| Compound | Symmetry | Case | Theory | Share of the density of states projected onto magnetic ions at the poorer gap edge in dynamical mean-field theory (0 if there is no gap or a wide band sets it) [%] |
|---|---|---|---|---|
| BiOsO4 | Cmcm | double counting: following, kelvin: 600 | r²SCAN+DMFT at 600 K | 0.00 |
| La2Nb2O7 | Fd-3m | u: 2.8, j: 0.48, double counting: following, bands: r2scan, kelvin: 600 | r²SCAN+DMFT at 600 K with U = 2.8 eV and J = 0.48 eV | 0.00 |